Computed values

According to DFT-r2SCAN, La₃B₂C₂O₂ [C2/m, no. 12] has a formation energy of -1.5 eV per atom.

According to DFT-r2SCAN, MoPt4Ni3 [I4/mmm] (at 3 GPa) has a volume per atom of 13 A^3/atom.

At the DFT-HSE06 level, Li₂EuGeS₄ [I-42m, no. 121] (+1.5% (100) biaxial strain) shows a magnetic moment per atom of 0.9 μB per atom.

At the SG4 level, Hf₂TiNi₄Ge₄ [Immm, no. 71] (under uniaxial strain of -0.8% in the [010] direction) shows a volume per atom of 14 A^3/atom.